DFT results

tetragonal MoSi₂ (space group I4/mmm, no. 139), randomly distributed Mo vacancies, defect-to-lattice-site ratio 3.2:100, corresponding to 10% of the molybdenum positions
functional: DFT-PBEsol
typical spacing from one molybdenum atom to the closest other molybdenum atom: 3.16 Å
typical interatomic distance from molybdenum to the closest silicon atom: 2.57 Å
typical spacing from one silicon atom to the closest other silicon atom: 2.58 Å